Within r2SCAN, Fe3InSn2 in P6/mmm, No. 191 is found to have a density of 7.94 g/cm³, an atomization energy per atom of 3.77 eV per atom and a density of states at the Fermi level of 0.40 per eV per atom. Within GW (G₀W₀@r2SCAN), BiRuSe in P21/c, No. 14 (start: r²SCAN) is found to have a calculated E_g of 0.66 eV.